Calculated properties

At the DFT (PBEsol) level, a 6-atom Pd cluster on Pt(111) (lowest form found, unreacted with the surface) (remark: the same calculation in r2SCAN+rVV10 missed its lab check) shows an energy released per atom when isolated adatoms aggregate into the cluster (positive if exothermic) of 0.34 eV, an energy to remove one atom from the cluster as an isolated adatom of 0.54 eV, an excess energy per atom relative to the bulk metal of 0.44 eV, an Eb = (E_slab + n E_atom − E_cluster/slab)/n of 4.01 eV, a fragmentation energy into adsorbed clusters of 4 and 2 atoms of 0.84 eV and a fragmentation energy into adsorbed clusters of 3 and 3 atoms of 0.84 eV.
According to DFT (PBEsol), a cluster of 2 Mo atoms on Si(100)-(2×1) whose dimers each bear one NH2 group and one H atom, with the NH2 groups confined to one side of the row (putative ground state, reactive adsorption included) (remark: the same calculation in r2SCAN+rVV10 missed its lab check; may include a change of the surface itself; an atom lies within the surface; the lowest form lies wholly beneath the top layer; it reacts with the surface, and a lower structure may well be missing) has an energy released per atom when isolated adatoms aggregate into the cluster (positive if exothermic) of 0.47 eV and an excess energy per atom relative to the bulk metal of 1.87 eV.
At the r2SCAN+rVV10 level, In_6/1T-HfS2 (monolayer) (most favorable adsorption geometry found, cluster unreacted with the surface) (remark: this method missed its lab check; a larger cell may hold a lower, longer shape) shows an energy released per atom when isolated adatoms aggregate into the cluster (positive if exothermic) of -0.21 eV, an energy to remove one atom from the cluster as an isolated adatom of -0.25 eV, an Eb = (E_slab + n E_atom − E_cluster/slab)/n of 2.05 eV, a fragmentation energy into adsorbed clusters of 4 and 2 atoms of -0.42 eV and a fragmentation energy into adsorbed clusters of 3 and 3 atoms of -0.49 eV.
At the rev-vdW-DF2 level, a 4-atom Nb cluster on β-Si3N4(10-10) with 4.5 NH2 and 4.5 NH per nm² (lowest form found, unreacted with the surface) (remark: the same calculation in r2SCAN+rVV10 missed its lab check; rests on an intact structure that is metastable against reacting with the surface) shows an energy released per atom when isolated adatoms aggregate into the cluster (positive if exothermic) of 2.69 eV, an excess energy per atom relative to the bulk metal of 2.83 eV and a fragmentation energy into adsorbed clusters of 2 and 2 atoms of 3.49 eV.
At the rev-vdW-DF2 level, a cluster of 2 Nb atoms on the bare GaAs(110) surface (most favorable adsorption geometry found, cluster unreacted with the surface) (remark: the same calculation in r2SCAN+rVV10 missed its lab check; an atom lies within the surface; rests on an intact structure that is metastable against reacting with the surface) shows an energy released per atom when isolated adatoms aggregate into the cluster (positive if exothermic) of 0.53 eV, an energy to remove one atom from the cluster as an isolated adatom of 1.06 eV and an excess energy per atom relative to the bulk metal of 1.86 eV.
At the DFT (PBEsol) level, a 2-atom zinc cluster adsorbed on the α-cristobalite SiO2(101) surface bearing 2.4 trimethylsiloxy and 2.4 OH groups per nm² (most favorable adsorption geometry found, cluster unreacted with the surface) (remark: the same calculation in r2SCAN+rVV10 missed its lab check; an atom lies within the surface; may include a change of the surface itself; includes the cost of raising sunken adatoms to the surface; a cluster changed between flat and heaped in this method; the flat form isn't level) shows an energy released per atom when isolated adatoms aggregate into the cluster (positive if exothermic) of 0.08 eV and an energy to remove one atom from the cluster as an isolated adatom of 0.16 eV.
At the rev-vdW-DF2 level, a cluster of 3 Zn atoms on the bare GaN(10-10) surface (most favorable adsorption geometry found, cluster unreacted with the surface) (remark: the same calculation in r2SCAN+rVV10 missed its lab check; the flat form isn't level) shows an energy released per atom when isolated adatoms aggregate into the cluster (positive if exothermic) of 0.04 eV, an energy to remove one atom from the cluster as an isolated adatom of 0.17 eV, an excess energy per atom relative to the bulk metal of 0.22 eV and an Eb = (E_slab + n E_atom − E_cluster/slab)/n of 0.88 eV.
According to HSE06+D3(BJ)//r2SCAN+rVV10, a cluster of 4 iron atoms on hydroxylated monoclinic HfO2(-111) with terminal and bridging OH densities of 2.3 and 2.3 per nm² (most favorable adsorption geometry found, cluster unreacted with the surface) (remark: the same calculation in r2SCAN+rVV10 missed its lab check) has an energy released per atom when isolated adatoms aggregate into the cluster (positive if exothermic) of 0.42 eV, an Eb = (E_slab + n E_atom − E_cluster/slab)/n of 2.04 eV and a fragmentation energy into adsorbed clusters of 2 and 2 atoms of 0.71 eV.